Task: estimate the a mean-field microkinetic model on RPBE//rev-vdW-DF2 (worse than guessing on published processes) result for thermal ALD of NiSi2 on Si-terminated NiSi2(111) from NiCp(NO), then SiH2I2 (doses: 10 Pa for 2 s then 100 Pa for 10 s, with 5 s purges) (remark: this model missed its lab check; growth from the precursor alone may be false; the model has no sink for the precursor's carbon, so any that stays limits growth; some by-products' volatility is assumed; saturation is unsure, as dense layers rebuild the surface; no growth of NiSi2, with solid Si3N4 favoured; that may be false, as this functional puts deposition too far uphill).
Answer: net Ni deposition per ALD cycle at 200 °C 0.00 atoms/nm², net Si deposition per ALD cycle at 200 °C 0.00 atoms/nm², net Ni deposition per ALD cycle at 300 °C 0.00 atoms/nm² and net Si deposition per ALD cycle at 300 °C 0.00 atoms/nm²

Q: What does a mean-field microkinetic model on rev-vdW-DF2 (worse than guessing on published processes) give for thermal ALD of Ni2Si on Ni-terminated δ-Ni2Si(100) (axes b < a < c) from Ni(tmeda)Cl2, then Si2H6 (doses: 10 Pa for 2 s then 100 Pa for 10 s, with 5 s purges, tmeda: tetramethylethylenediamine) (remark: this model missed its lab check; growth from the precursor alone may be false; the model has no sink for the precursor's carbon, so any that stays limits growth; some by-products' volatility is assumed; saturation is unsure, as dense layers rebuild the surface; by-products leave only because the model's crowding weakens their binding; unlimited, CVD-like growth from an endless supply of gas, off the film's composition, with solid C favoured; the amount may depend on the film's assumed reach)?
A: The net Ni deposition per ALD cycle at 300 °C is 31 atoms/nm², the net Si deposition per ALD cycle at 300 °C is 62 atoms/nm², the net Ni deposition per ALD cycle at 400 °C is 47 atoms/nm² and the net Si deposition per ALD cycle at 400 °C is 95 atoms/nm².